Simulation summary

compound	case	method	remark	W_sep at the weakest cut [J/m²]
Pd3Si-terminated Fe2P-type Pd2Si(0001) / 7.4 O atoms per nm² / Pd3Si2-terminated Fe2P-type Pd2Si(0001) junction	stack given from the bottom upwards, close-packed rows parallel, two leads in alignment	DFT-PBEsol	the same calculation in r2SCAN missed its lab check; an idealized interface; the parted faces rebuild; a lower structure may exist	2.10